Q: What does DFT-r2SCAN give for CaIrTeO6 [P-31c]?
A: The CBM effective mass is 11.00 m0.

Q: What does r2SCAN+rVV10 give for C6H9N2O5P [Cc]?
A: The CBM effective mass is 11.00 m0.

Q: What does r2SCAN+U give for CrPa(PO4)2 [C2/m]?
A: The CBM effective mass is 45.00 m0.

Q: What does r2SCAN+rVV10 give for Ag2TcI6 [R-3]?
A: The CBM effective mass is 2.00 m0.

Q: What does DFT-r2SCAN give for Tl2HgF4 [Cmmm]?
A: The CBM effective mass is 0.62 m0.

Q: What does r2SCAN+rVV10 give for Fr2B2S5 [Cmcm]?
A: The CBM effective mass is 1.90 m0.

Task: estimate the DFT-r2SCAN result for PON [Cc].
Answer: CBM effective mass 0.86 m0

Task: estimate the DFT-r2SCAN result for Na2GdTbO4 [I-4m2].
Answer: CBM effective mass 0.44 m0

Task: estimate the DFT-r2SCAN result for K2Zn2MnS4 [C2/m].
Answer: CBM effective mass 2.20 m0

Task: estimate the r2SCAN+U result for BaCoSbO5 [C2/c].
Answer: CBM effective mass 12.00 m0

Task: estimate the DFT-r2SCAN result for YScCmSbO7 [Imma].
Answer: CBM effective mass 0.56 m0

Task: estimate the DFT-r2SCAN result for CaNbF6 [C2/m].
Answer: CBM effective mass 6.10 m0

Task: estimate the r2SCAN+rVV10 result for ordered KNaPS3 [C2/m].
Answer: CBM effective mass 1.00 m0

Task: estimate the DFT-r2SCAN result for AcWO4F [C2/m].
Answer: CBM effective mass 1.60 m0

Q: What does DFT-r2SCAN give for SrAg2MgF6 [P21/c]?
A: The CBM effective mass is 0.52 m0.

Q: What does r2SCAN+rVV10 give for C44H24N4 [P-1]?
A: The CBM effective mass is 3.00 m0.